PBEsol ΔSCF on r2SCAN+rVV10 geometries predicts that a surface Si atom (bonded to H and 3 N; 0.3 Å below the adsorbate-free surface's top heavy atom) beside reacted SiH2(NEt2)2 (split into C8H21N2Si (on N and Si) and H (on Si)) on bare (0001) face of beta-Si3N4 (coverage 0.67 per nm²) (remark: its lab check passed, but had no case like this; the surface is metastable, as it has a lower form; other products may be lower) has a core-level Si 2p3/2 binding energy (from the vacuum level of the adsorbate-free surface, calibrated to one measured line) of 106.90 eV and a core-level Si 2p3/2 binding-energy shift (relative to the substrate's own line) of 0.17 eV.